Simulation summary

r2SCAN + Landauer transport predicts that the Σ85 (760)[001] symmetric tilt grain boundary in fcc Ir (remark: this method missed its lab check; a lower structure may exist; the boundary changed form in its last relaxation; may not be converged) has a specific resistance of 0.166 fΩ m², an electron reflection coefficient R (mean) of 25.0 % and a specific Landauer conductance (per unit area) of 1.512 ×10¹⁵ S/m².
r2SCAN gives Sb segregated to a substitutional site at the Σ5 (310)[001] STGB in fcc Cu (one Sb atom per 0.20 nm² of boundary, pulled along its normal at 0 K with the lateral lattice held, 40-site bicrystal 3.6 Å across at its narrowest with boundaries 12 Å apart) (remark: not checked against measurements; usually a few % past an instability) a maximum normal stress in a first-principles tensile test of 12.9 GPa.